rev-vdW-DF2 predicts that the band of the Ge-H stretch of GeH bonded to three Si (one mode per cell) at the reacting site before the step BH3(g) + H* → BH2* + H2(g) (at a surface Ge atom next to Si) on H-covered Si(001)-2×1 (2.4 nm² cell) (remark: not checked against measurements) has an infrared intensity I$_⊥$ (per cell, field perpendicular to the surface plane) of 25 km/mol.
r²SCAN+rVV10 gives the band of the antisymmetric Si-H stretch of SiH3 bonded to O (one mode per cell) at the reacting site before the step O-H* + O-SiH3* → (O)2SiH2* + H2 (earlier: SiH3(NiPr2) binds at O-H and loses NiPr2 as HNiPr2) on amorphous SiO$_2$ with a surface OH density of 4.1 nm⁻² (1.5 nm² surface cell) (remark: not checked against measurements; one small patch, and a learned potential made the glass) an infrared intensity I$_⊥$ (per cell, field perpendicular to the surface plane) of 38 km/mol.